Calculated properties

compound & case & theory & remark & isotropic ¹¹⁵In hyperfine coupling a [MHz] & axial ¹¹⁵In hyperfine coupling b (A∥ = a + 2b) [MHz] \\
\hline
cubic indium(III) oxide & Cd atom occupying an In lattice site (Cd_In), charge 0, spin 1/2, on the In site with 6 O at a mean 2.19 Å, about C2 symmetry, nucleus: In with 6 O at 2.17 to 2.19 Å, 2.19 Å from the atom with the most spin, mean of 2 alike & DD-PBE0 on HSE06 geometries & the isotropic part lacks core polarization & -75.1 & 1.24 \\